Computed values

Hf2ZrTiN4Br4 [Fmm2] by r2SCAN+D3(BJ) (remark: doubtful) → conduction-band effective mass 0.56 m₀
ordered MgGeCSe0.5S0.5 [No. 42] by BLYP (remark: doubtful: it includes the strain energy of another functional's geometry) → enthalpy of mixing ΔH_mix from the Pmm2 end members MgGeCS and MgGeCSe 2.435 meV/atom
ordered Mg0.5Zn0.5O(11-20) surface [No. 156], 9.9 Å thick by PBEsol+D3 (remark: doubtful: it includes the strain energy of another functional's geometry) → surface energy 1.62 J/m^2
Si5C3Ge2 [No. 5] by PBE (remark: doubtful) → conduction-band effective mass 0.25 m₀